{"formula": "tetragonal Pr2O2Te(101) covered by hexagonal Pm(0001), fit 2", "xc": "r2SCAN+rVV10 with HSE06 band edges", "remark": "this method failed a lab check: a barrier's change between two metals on one substrate; 4f levels left out", "Schottky barrier height for electrons [eV]": 0.319, "Schottky barrier height for holes [eV]": 1.93}
{"formula": "trigonal PtS2(0001)/hexagonal MoTe2(0001)", "xc": "r2SCAN+rVV10", "separation work [J/m^2]": 0.355, "shortest nearest-neighbour distance across the interface [Å]": 3.64, "interface dipole [eV]": 0.386}
{"formula": "fcc Au(111)/monoclinic B4C(010)", "xc": "r2SCAN+rVV10", "remark": "this method failed a lab check: work of separation", "separation work [J/m^2]": 3.04}
{"formula": "1L-PtTe2/1L-WSeTe", "xc": "r2SCAN+rVV10", "binding energy Eb [meV Å⁻²]": 15.6, "interlayer separation [Å]": 3.85, "interface dipole [eV]": 0.153}
{"formula": "tetragonal SrS2(001)/cubic SrSe(100) interface", "xc": "r2SCAN+rVV10 with HSE06 band edges", "band offset VBM(SrS2) − VBM(SrSe) [eV]": -1.11, "band offset CBM(SrS2) − CBM(SrSe) [eV]": -1.68}
{"formula": "tetragonal ZrO2(101)/rhombohedral YI3(0001) interface", "xc": "r2SCAN+rVV10 with HSE06 band edges", "band offset VBM(ZrO2) − VBM(YI3) [eV]": -0.919, "band offset CBM(ZrO2) − CBM(YI3) [eV]": 1.39}
{"formula": "HfNCl on Bi2Te3", "xc": "HSE06 with r2SCAN's spin-orbit shift", "computed Eg(HfNCl) [eV]": 3.37}
{"formula": "WSi2N4 on WTe2", "xc": "r2SCAN+rVV10 with HSE06 band edges", "band offset CBM(WSi2N4) − CBM(WTe2) [eV]": 0.574}
{"formula": "P4/mmm NbRu(101) on P6/mmm NbB2(10-11)", "xc": "r2SCAN+rVV10", "separation work [J/m^2]": 4.14, "shortest nearest-neighbour distance across the interface [Å]": 2.18, "ΔΦ (NbRu relative to NbB2) [eV]": 0.192}
{"formula": "orthorhombic Mo2C(101)/tetragonal LuVO4(100)", "xc": "r2SCAN+rVV10", "remark": "this method failed a lab check: work of separation", "separation work [J/m^2]": 1.66}
{"formula": "trigonal BaZnO2(10-10)/zircon-type HfSiO4(100)", "xc": "r2SCAN+rVV10", "separation work [J/m^2]": 1.76, "shortest nearest-neighbour distance across the interface [Å]": 2.00, "interface dipole [eV]": -2.43}
{"formula": "monoclinic MgV2O6(201)/hexagonal MoTe2(0001)", "xc": "r2SCAN+rVV10", "separation work [J/m^2]": 0.299, "shortest nearest-neighbour distance across the interface [Å]": 3.08, "interface dipole [eV]": 1.43}